Simulation summary

Q: What does r2SCAN+rVV10 give for TaCl$_{5}$ on a free-standing WSe$_{2}$ monolayer (associative (non-dissociative) adsorption at 0.66 nm⁻²)?
A: The nearest nonbonded approach of adsorbate Ta to surface Se is 3.78 Å and the largest-magnitude change in Ta-Cl bond length on adsorption (signed) is 0.042 Å.